Calculated properties

H-covered Si(001)-2×1, reaction SiH3CH3(g) + H* → SiH2CH3* + H2(g) (exchange with a surface group; the two bonds swap partners) at a surface Ge atom next to Ge, 2.36 nm² cell / HSE06-D3(BJ)//r²SCAN+rVV10 with a ωB97M-V cluster correction (remark: not checked against measurements) / pre-reaction adsorption energy (negative = energetically favorable): -0.32 eV / reaction energy after byproduct desorption, relative to the separated reactants: -0.29 eV / pre-desorption reaction energy E_rxn (vs. separated reactants): -0.32 eV / volatile by-product desorption energy: 0.03 eV
Si(111), with one F on each top Si atom, etch step (*Si)3SiF + H2O(g) → (*Si)3Si(OH) + HF(g) (H2O replacing F), 1.15 nm² cell / r²SCAN+rVV10 (remark: not checked against measurements) / energy of adsorption before reaction (negative = favourable): -0.29 eV / reaction energy ΔEr (free reactants → free products): 0.27 eV / energy change on forming the adsorbed products from the separated reactants: -0.02 eV / desorption energy E_des of the volatile product: 0.29 eV
a-SiO2 with 4.1 F atoms/nm², etch step (*O)SiF3 + H2O(g) → *OH + SiF3(OH)(g) (H2O breaking the last Si-O back bond; once the site has reacted with 1 HF), at the Si that starts bonded to F at 1.56, F at 1.57, F at 1.57 and O at 1.61 Å, whose 1.61 Å bond breaks, 1.45 nm² cell / RPBE//r²SCAN+rVV10 (remark: not checked against measurements; one patch of a glass that a learned potential made; one site of one small amorphous model; the surface is metastable, as it has a lower form) / energy of adsorption before reaction (negative = favourable): 0.05 eV / reaction energy ΔEr (free reactants → free products): -0.25 eV / energy of reaction for the most favourable site examined, with reactants and products at infinite separation: -0.27 eV / energy change on forming the adsorbed products from the separated reactants: -0.29 eV / desorption energy E_des of the volatile product: 0.04 eV
clean Si(001)-2×1, reaction SiH3CH3(g) → SiH2CH3* + H* (dissociative adsorption; SiH2CH3 goes to the C atom and H to the Si atom) at the two atoms of one dimer (bare Si and bare C), 2.36 nm² cell / r²SCAN+rVV10 (remark: not checked against measurements) / ΔE_ads before reaction (negative if bound): -0.44 eV / energy of reaction, from isolated reactants to product: -2.31 eV
wurtzite-phase ZnO(0001) ALD starting surface with 5.6 bridging hydroxyls (OH) per nm², reaction O-H* + AlCl3 → O-AlCl2* + HCl (first ligand exchange), 1.08 nm² cell / RPBE//r²SCAN+rVV10 (remark: not checked against measurements; a more strongly bound state lies off this path; the polar slab has an unscreened field) / ΔE_ads before reaction (negative if bound): -2.17 eV
H-terminated Ge(110) except at the reaction site, reaction Si3H8(g) → SiH(SiH3)2* + H* (dissociative adsorption) at two bonded surface atoms (bare Ge and bare Ge), 1.36 nm² cell / RPBE//r²SCAN+rVV10 (remark: not checked against measurements) / ΔE_ads before reaction (negative if bound): 0.31 eV / energy of reaction, from isolated reactants to product: -0.64 eV
clean amorphous HfO2 surface, etch step PF3(g) → F (on 1 Hf) + PF2 (on 1 O) (PF3 breaking its P-F bond), 1.19 nm² cell / ωB97M-V//r²SCAN+rVV10 (remark: not checked against measurements; one patch of a glass that a learned potential made) / adsorption energy of the reactant in the initial state, negative when bound: -0.87 eV / reaction energy referenced to the separated reactants: -2.18 eV